Simulation summary

* gas-phase reaction Ge(tfac)2 → Ge(tfac) + tfac, tfac: trifluoroacetylacetonato: PBE0-D3(BJ) shortest Ge-O distance to the leaving ligand in the reactant 1.953 Å, longest Ge-O contact to the leaving ligand before dissociation, in the reactant 2.190 Å, sum of Wiberg-Mayer bond orders to the leaving ligand 0.90, Bader charge of the leaving ligand in the reactant -0.71 e, ΔE<sub>elec</sub> for dissociation into unrelaxed fragments 424 kJ mol⁻¹
* gas-phase reaction GeCl3(O2CH) → GeCl3 + O2CH: PBE0-D3(BJ) shortest Ge-O distance to the leaving ligand in the reactant 1.795 Å, longest Ge-O contact to the leaving ligand before dissociation, in the reactant 2.874 Å, sum of Wiberg-Mayer bond orders to the leaving ligand 0.71, relaxed force constant of the cleaved bond, before cleavage 309 N/m, Bader charge of the leaving ligand in the reactant -0.63 e, ΔE<sub>elec</sub> for dissociation into unrelaxed fragments 378 kJ mol⁻¹
* gas-phase reaction Ge(mmp)2 → Ge(mmp) + mmp, mmp: 1-methoxy-2-methyl-2-propoxo: PBE0-D3(BJ) shortest Ge-O distance to the leaving ligand in the reactant 1.854 Å, longest Ge-O contact to the leaving ligand before dissociation, in the reactant 2.357 Å, sum of Wiberg-Mayer bond orders to the leaving ligand 0.95, Bader charge of the leaving ligand in the reactant -0.66 e, ΔE<sub>elec</sub> for dissociation into unrelaxed fragments 412 kJ mol⁻¹